First-principles data

## Li3NbS2Se2 (Cmm2, orthorhombic), biaxial ε∥ = +1.6%, (100) plane
DFT-PBEsol results
cell volume per atom: 29 Å3/atom

## intermetallic V15Fe (Cmmm, orthorhombic), at 16 GPa
DFT-r2SCAN results
cell volume per atom: 12 Å3/atom

## zinc metatitanate (Pnma, orthorhombic)
rigid-ion Morse (force field) results
cell volume per atom: 10 Å3/atom

## C4H6S2 (P21/c)
rVV10 results
cell volume per atom: 11 Å3/atom